First-principles data

Crystal & Method & Pt-Cl distance (reacting bond in the first reactant) [Å] & Pt-Cl Mayer bond order (reacting bond in the first reactant) & Hirshfeld charge on the Pt in the first reactant [e] & Si-H distance (reacting bond in the second reactant) [Å] & Si-H Mayer bond order (reacting bond in the second reactant) & Hirshfeld charge on the Si in the second reactant [e] \\
\hline
the gas-phase ligand exchange PtHCl(CO)2 + SiH4 → PtH2(CO)2 + SiH3Cl & ωB97X-D3(BJ) & 2.29 & 0.80 & 0.22 & 1.48 & 0.96 & 0.29 \\